RhAl (rhodium aluminide) (Pm-3m, #221), copper atoms randomly occupying aluminum lattice sites, concentration 24% on the aluminum sublattice, 11.8 per 100 sites overall, frozen ions, orientationally averaged
functional: PBEsol + Kubo-Greenwood
remark: not checked against measurements
residual electrical resistivity: 40.2 μΩ·cm
specific residual resistivity of the defects ρ0/c: 3.4 μΩ cm per % of sites

NiSi2 (Fm-3m), randomly placed interstitial H atoms, 12.1 per 100 lattice sites, atoms at rest, averaged over directions
functional: r2SCAN + Kubo-Greenwood on PBEsol geometries
remark: not checked against measurements; many defects may have changed form on relaxing; not fully relaxed
residual electrical resistivity: 35.0 μΩ·cm
specific residual resistivity of the defects ρ0/c: 2.9 μΩ cm per % of sites

TiSi2 (Cmcm), randomly placed Ti atoms on Si sites, 6.1 per 100 lattice sites, or 9% of the Si sites, atoms at rest, averaged over directions
functional: r2SCAN + Kubo-Greenwood on PBEsol geometries
remark: not checked against measurements
residual electrical resistivity: 186 μΩ·cm
specific residual resistivity of the defects ρ0/c: 31 μΩ cm per % of sites

RuAl (ruthenium monoaluminide) (Pm-3m, #221), C atoms dispersed at random in the lattice interstices, 2.8 defects per 100 lattice sites, static lattice, directionally averaged
functional: PBEsol + Kubo-Greenwood
remark: not checked against measurements
residual electrical resistivity: 10.0 μΩ·cm
specific residual resistivity of the defects ρ0/c: 3.5 μΩ cm per % of sites

Ru (ruthenium metal) (P63/mmc, #194), aluminum atoms randomly occupying ruthenium lattice sites, 3.1 defects per 100 lattice sites, static lattice, directionally averaged
functional: r2SCAN + Kubo-Greenwood on PBEsol geometries
remark: not checked against measurements
residual electrical resistivity: 20.0 μΩ·cm
specific residual resistivity of the defects ρ0/c: 6.4 μΩ cm per % of sites

Ta2N (tantalum heminitride) (P-3m1, #164), molybdenum atoms randomly occupying tantalum lattice sites, concentration 5% on the tantalum sublattice, 3.0 per 100 sites overall, frozen ions, orientationally averaged
functional: PBEsol + Kubo-Greenwood
remark: not checked against measurements; the extrapolation to zero broadening is over 20% unsure
residual electrical resistivity: 13.6 μΩ·cm
specific residual resistivity of the defects ρ0/c: 4.5 μΩ cm per % of sites

Ta (Im-3m), randomly placed Al atoms on Ta sites, 12.0 per 100 lattice sites, atoms at rest, averaged over directions
functional: r2SCAN + Kubo-Greenwood on PBEsol geometries
remark: not checked against measurements
residual electrical resistivity: 61.5 μΩ·cm
specific residual resistivity of the defects ρ0/c: 5.1 μΩ cm per % of sites

Al3Nb (niobium trialuminide) (I4/mmm, #139), niobium atoms randomly occupying aluminum lattice sites, D0₂₂-type, defect concentration 16% on the aluminum sublattice, 12.0 per 100 sites overall, no phonons, direction-averaged
functional: r2SCAN + Kubo-Greenwood on PBEsol geometries
remark: not checked against measurements; the host has few or slow carriers, so it may be off severalfold
residual electrical resistivity: 254 μΩ·cm
specific residual resistivity of the defects ρ0/c: 21 μΩ cm per % of sites

VSi2 (vanadium disilicide) (P6222, #180), random substitution of silicon by vanadium, concentration 5% on the silicon sublattice, 3.2 per 100 sites overall, frozen ions, orientationally averaged
functional: r2SCAN + Kubo-Greenwood on PBEsol geometries
remark: not checked against measurements; the host has few or slow carriers, so it may be off severalfold
residual electrical resistivity: 119 μΩ·cm
specific residual resistivity of the defects ρ0/c: 37 μΩ cm per % of sites